Calculated properties

(010)-oriented monoclinic Sc4N2Se3 surface [No. 12], 3.7 Å film by DFT-LDA -> valence band maximum below the vacuum level 6.27 eV
(001)-oriented orthorhombic VOF surface [No. 62], 10.3 Å film by HISS -> valence band maximum below the vacuum level 6.78 eV
YHSe2, neutral V_Y in a sheet, 32-atom cell by HSEsol (remark: doubtful) -> valence band maximum below the vacuum level 5.44 eV
(11-20)-oriented trigonal InAl3As3Sb surface [No. 156], 8.3 Å film by GAM -> valence band maximum below the vacuum level 4.97 eV
MnPdO4, F_O (next to 2 Mn and 1 Pd) in a sheet, 1 in 24 by HSE06 hybrid DFT (remark: not the ground state) -> valence band maximum below the vacuum level 8.32 eV
In2PAs [Pca21], (100) surface, 3.6 Å film by HSE06 hybrid DFT -> valence band maximum below the vacuum level 5.82 eV
(100)-oriented tetragonal BaPb2F5I surface [No. 129], 12.0 Å film by HISS -> valence band maximum below the vacuum level 7.27 eV
(10-11)-oriented hexagonal BaFe2H6 surface [No. 191], 6.2 Å film by r2SCAN meta-GGA -> valence band maximum below the vacuum level 3.38 eV
Rb2AgBiCl6 [I4/m], (100) surface, 3.7 Å film by DFT-LDA -> valence band maximum below the vacuum level 5.63 eV
(010)-oriented orthorhombic In2AlNP2 surface [No. 44], 3.9 Å film by HSE06 hybrid DFT -> valence band maximum below the vacuum level 4.92 eV
WMoS2Te2, nanosheet by DFT (PBEsol) (remark: doubtful) -> valence band maximum below the vacuum level 4.45 eV
(100)-oriented monoclinic Ag2B2SSe3 surface [No. 5], 4.5 Å film by DFT (PBEsol) -> valence band maximum below the vacuum level 5.44 eV